First-principles data

HTT La2NiO4, +4.5% [001] uniaxial strain by r2SCAN (remark: not the ground state) -> mean transverse strain -1.434 %
tetragonal PbSn2Mg2Te5 (space group I4mm, #107), +1% [110] uniaxial strain by HSE06 -> mean transverse strain -0.088 %
rhombohedral Mo6Al7 (space group R-3m, #166), -1% [0001] uniaxial strain by r2SCAN -> mean transverse strain 0.217 %
rhombohedral CrGaB2O6 (space group R-3, #148), +0.75% [0001] uniaxial strain by PBEsol -> mean transverse strain -0.155 %
Co9B2Ge4 (space group I-42m), +1.5% uniaxial strain along [001] by r2SCAN -> mean transverse strain -0.409 %
tetragonal W4Mo3 (space group I4/mmm, #139), -1% [110] uniaxial strain by r2SCAN -> mean transverse strain 0.305 %
ScInAlN3 (space group P3m1), +2.4% uniaxial strain along [0001] by r2SCAN -> mean transverse strain -0.728 %
rhombohedral TaNbCN (space group R-3m, #166), +3.6% [0001] uniaxial strain by r2SCAN -> mean transverse strain -0.917 %
2H beta-GaSe, -1% [11-20] uniaxial strain by HSE06+D3 -> mean transverse strain 0.199 %
VWMoMn (space group P42/mmc), +0.5% uniaxial strain along [001] by r2SCAN -> mean transverse strain -0.118 %
trigonal SiC (space group P3m1, #156), -1% [1-100] uniaxial strain by HSE06 -> mean transverse strain 0.148 %
Ti6MoFe (space group I4/mmm), +1.5% uniaxial strain along [001] by r2SCAN -> mean transverse strain -0.391 %
trigonal TiMo2S2Se4 (space group P3m1, #156), -2% [1-100] uniaxial strain by r²SCAN+D3(BJ) -> mean transverse strain 0.412 %
rhombohedral CoSc2O (space group R-3m, #166), -1% [0001] uniaxial strain by r2SCAN -> mean transverse strain 0.271 %
rhombohedral LaFeO3, -1% [11-20] uniaxial strain by r2SCAN -> mean transverse strain 0.295 %
hexagonal Zr5BSn3 (space group P63/mcm, #193), -1% [1-100] uniaxial strain by r2SCAN -> mean transverse strain 0.232 %